First-principles data

Formula & System & Functional & Remark & Highest occupied level of the slab's upper half (relative to vacuum) [eV] & Lowest unoccupied level of the slab's upper half (relative to vacuum) [eV] \\
\hline
clean InP(110) surface after uptake of 5.4 I atoms/nm² & 1.47 nm^2 surface supercell & r²SCAN+rVV10 & a rebuilt layer, which a real surface needn't reach; this method missed its lab check on level shifts & -6.27 & -4.88 \\
initially clean α-Al$_{2}$O$_{3}$(1-102) surface with 1.6 O atoms per nm² each replaced by 2 F & 1.22 nm^2 surface supercell & HSE06//r²SCAN+rVV10 & a rebuilt layer, which a real surface needn't reach & -8.19 & -2.01 \\
clean GaAs(110) surface after uptake of 5.9 F atoms/nm² & 1.35 nm^2 surface supercell & HSE06//r²SCAN+rVV10 & a rebuilt layer, which a real surface needn't reach; r2SCAN+rVV10 missed its lab check on level shifts & -7.09 & -5.26 \\
4H-SiC(000-1) with each top C singly capped by H, 9.2 H per nm² of which are replaced by Cl & 0.98 nm^2 surface supercell & r²SCAN+rVV10 & a rebuilt layer, which a real surface needn't reach; on the hexagonally stacked one of this polytype's two terraces; this method missed its lab check on level shifts & -5.61 & -3.87 \\
Cl-terminated Ge(111) with one Cl per top-layer Ge atom & 1.25 nm^2 surface supercell & r²SCAN+rVV10 & - & -6.13 & -5.42 \\
initially clean monoclinic HfO$_{2}$(-111) with 5.3 HBr per nm² adsorbed & 1.31 nm^2 surface supercell & r²SCAN+rVV10 & a rebuilt layer, which a real surface needn't reach & -7.18 & -3.42 \\
reconstructed α-cristobalite SiO$_{2}$(101) bearing NH$_{2}$, after substitution of 2.5 NH$_{2}$/nm² by F & 1.63 nm^2 surface supercell & r²SCAN+rVV10 & the surface is metastable, as it has a lower form & -6.61 & -1.18 \\
initially bare rutile-phase GeO$_{2}$(110) with O replaced by Cl (2 Cl per O) at an areal density of 0.9 O nm⁻² & 1.07 nm^2 surface supercell & r²SCAN+rVV10 & sensitive to the slab's thickness & -8.01 & -5.94 \\